BeP₂ in C2/c, monoclinic by r2SCAN → mean static relative permittivity εs 9.3, mean polar optical phonon energy 71 meV, average phonon energy 49 meV